Computed values

[r2SCAN+rVV10//rev-vdW-DF2] the reaction Mo(PhEt)2* + O* → Mo(PhEt)* + cyclo[C(CH2CH3)(O)CHCHCHCHCH]* on Mo(110) precovered with 4.6 O per nm², 1.75 nm² cell, PhEt: ethylbenzene (remark: the same calculation in rev-vdW-DF2 missed its lab check on clean surfaces' barriers; the clean surface's value is doubtful; only an estimate, as no saddle converged; the clean surface's cell may differ in width; it binds differently on the clean surface): TS energy shift, covered minus clean surface, gas-referenced = 0.33 eV
[RPBE//rev-vdW-DF2] the reaction Ru(CH2CHCHCH2)(PhEt)* → Ru(CH2CHCHCH2)* + PhEt* on Ru(0001) precovered with 1.3 PhEt per nm², 1.59 nm² cell, PhEt: ethylbenzene (remark: the clean surface was searched harder than the layer; an earlier saddle may be higher): TS energy shift, covered minus clean surface, gas-referenced = 1.09 eV
[optB88-vdW//rev-vdW-DF2] surface reaction Al(C2H5)3(a) → Al(C2H5)2(a) + C2H5(a) on Al-terminated θ-CuAl2(001) with a pre-existing C2H5 adlayer of density 4.1 nm⁻², 1.46 nm² surface supercell (remark: the same calculation in rev-vdW-DF2 missed its lab check on clean surfaces' barriers; the layer rearranges into a higher form than its reference, and a lower one may exist; getting through the layer probably has a higher barrier; it binds differently on the clean surface): TS energy shift, covered minus clean surface, gas-referenced = 0.51 eV
[optB88-vdW//rev-vdW-DF2] the reaction Ni(CH2CHCH2)(Cp)* → Ni(Cp)* + CH2CHCH2* on Al/Ni-terminated NiAl(110) precovered with 12.8 Al per nm², 0.94 nm² cell (remark: the same calculation in rev-vdW-DF2 missed its lab check on clean surfaces' barriers; DFT didn't follow the whole path; it binds differently on the clean surface; the clean surface's value is doubtful): TS energy shift, covered minus clean surface, gas-referenced = -1.03 eV
[r2SCAN+rVV10//rev-vdW-DF2] HCOOH(ad) → HCOO(ad) + H(ad) on Cp/Rh(111) (Cp precoverage 1.9 × 10¹⁴ cm⁻²), 1.57 nm² surface supercell (remark: the same calculation in rev-vdW-DF2 missed its lab check on clean surfaces' barriers; the slab's lower magnetic state isn't used; the clean surface's cell may differ in width): TS energy shift, covered minus clean surface, gas-referenced = -0.10 eV
[RPBE//rev-vdW-DF2] NH3(ads) → NH2(ads) + H(ads) on acetylacetonate-covered Ir(111) (1.9 ligands/nm²), 1.61 nm² cell, acac: acetylacetonate (remark: the clean surface's cell may differ in width): TS energy shift, covered minus clean surface, gas-referenced = 0.11 eV
[r2SCAN+rVV10//rev-vdW-DF2] reaction TiCpCl* → TiCl* + (Cp)* on Si-terminated C54-TiSi2(111) precovered with 8.8 Si per nm², 1.36 nm² surface supercell (remark: the same calculation in rev-vdW-DF2 missed its lab check on clean surfaces' barriers; the saddle is mainly another motion than the bond's breaking; the clean surface's value is doubtful): TS energy shift, covered minus clean surface, gas-referenced = -0.21 eV
[RPBE//rev-vdW-DF2] reaction SiCl2SiCl3* → SiCl3* + SiCl2* on Si-terminated tetragonal MoSi2(112) precovered with 3.2 CH per nm², 1.24 nm² surface supercell (remark: the barrier may be too high, as the path starts above the reactants' lowest state; the surface itself rearranges; the clean surface's value is doubtful): TS energy shift, covered minus clean surface, gas-referenced = 0.23 eV
[r2SCAN+rVV10//rev-vdW-DF2] reaction SiH3N(CH3)2* → SiH2N(CH3)2* + H* on Co/Si-terminated CoSi(100) precovered with 1.3 iPr-amd per nm², 1.56 nm² cell, iPr-amd: N,N'-diisopropylacetamidinate (remark: the same calculation in rev-vdW-DF2 missed its lab check on clean surfaces' barriers; the slab's lower magnetic state isn't used; the clean surface's cell may differ in width): TS energy shift, covered minus clean surface, gas-referenced = 0.89 eV